{"formula": "Cu2CdGeTe4", "sg": "C2", "case": "P substituting for Te (site 1 of 2), under +0.75% of biaxial strain in the (110) plane, 1 in 20", "xc": "r²SCAN+rVV10", "remark": "doubtful: it includes the strain energy of another functional's geometry", "energy of substitution [eV]": 0.73}
{"formula": "Al₄P₂AsSb", "sg": "R3m, No. 160", "case": "tellurium substitutional on antimony (Te_Sb), 1 out of 4", "xc": "MACE-MPA-0 (machine-learned potential)", "energy of substitution [eV]": -0.43}